Simulation summary

We ran DFT-PBEsol on Li$_{4}$CuNBrCl in #44 (under biaxial strain of +1% in the (010) plane, other dimensions fixed) (remark: without LO-TO splitting) and found that its ω$_{max}$(Γ) is 742 cm⁻¹.
We ran PBEsol+D3(BJ) on InGa$_{3}$P$_{4}$ in #160 and found that its computed minimum direct band gap is 0.953 eV.
We ran DFT-r2SCAN on Mg$_{3}$Te$_{2}$S in #9 (+1.5% isotropic strain within the (001) plane) and found that its longest Mg bond length in the first coordination shell is 2.832 Å and its perpendicular strain ε$_{⊥}$ along the (001) normal is -1.136 %.
We ran PET-OMAD-S (machine-learned potential) on WNbGeSi$_{3}$ in #8 and found that its volume per atom is 14 A^3/atom.